DFT results

Fe2SnP [Pmmn], 119Sn Mössbauer spectrum by r²SCAN -> chemical isomer shift of tin relative to SnO₂ or CaSnO₃ 1.96 mm/s, Sn quadrupole splitting 0.96 mm/s, Sn-site Vzz -11.5 ×10²¹ V/m², EFG asymmetry parameter η at the Sn site 0.23